DFT results

Formula; Theory; Remark; Energy of formation from HCl(g), SiH₄(g) and H₂(g) [eV]
SiCl₃/Ru(0001); r²SCAN+rVV10//rev-vdW-DF2; the same calculation in rev-vdW-DF2 missed its lab check; -4.83